Computed values

| compound | system | functional | remark | quadrupole coupling C_Q of ⁷¹Ga [MHz] | field-gradient asymmetry η |
|---|---|---|---|---|---|
| amorphous InGaZnO₄ (a-InGaZnO₄) | Ga atom (bonded to 5 O; 2.79 Å from the defect) at an O vacancy holding one H (charge +1; as H on metal; the missing O was bonded to 1 In, 1 Ga and 1 Zn; nearest metals Ga at 2.0 Å, In at 2.3 Å, Zn at 2.5 Å, Ga at 2.8 Å and Ga at 3.2 Å) | r2SCAN meta-GGA | such values missed their lab check; a learned potential made the glass | 17.7 | 0.06 |